DFT results

RPBE predicts that near-interface V_O, monoclinic HfO2(001) on amorphous SiO2 (1.5 Å into the monoclinic HfO2 from interface 1, total charge 0, reaction: the O vacancy + H2 → 2 H on its cations) (remark: one path at one site in one model; the H2 is bound to the site; the start was held apart, and is no minimum; not checked against measurements) has an energy change from the isolated neutral site and gaseous H2 to the initial state of 0.20 eV. r2SCAN gives an O vacancy near the interface of HfO2/SiO2 on Si(110) (1.9 Å into the amorphous SiO2 from interface 1, the upper (110) face of Si against SiO2, total charge 0, reaction: Si-Si + H2 → Si-H + H-Si) (remark: one path at one site in one model; not checked against measurements) an energy change from the isolated neutral site and gaseous H2 to the initial state of 0.41 eV, an energy of the transition state with respect to the neutral site plus free H2 of 2.13 eV and a FS energy referenced to the separated reactants, neutral site and gas-phase H2 of -0.10 eV. RPBE gives near-interfacial V_O in an amorphous HfO2/InGaZn4O7 bilayer, both layers amorphous (0.9 Å into the amorphous InGaZn4O7 from interface 2, total charge 0, reaction: the O vacancy + H2 → 2 H on its cations) (remark: one path at one site in one model; not checked against measurements) an energy change from the isolated neutral site and gaseous H2 to the initial state of 1.25 eV and a FS energy referenced to the separated reactants, neutral site and gas-phase H2 of 1.08 eV. HISS gives near-interfacial V_O in an amorphous HfO2/InGaZnO4 bilayer, both layers amorphous (2.0 Å into the amorphous InGaZnO4 from interface 2, total charge 0, reaction: the O vacancy + H2 → 2 H on its cations) (remark: one path at one site in one model; not checked against measurements) an energy change from the isolated neutral site and gaseous H2 to the initial state of 0.64 eV, an energy of the transition state with respect to the neutral site plus free H2 of 1.63 eV and a FS energy referenced to the separated reactants, neutral site and gas-phase H2 of 0.34 eV.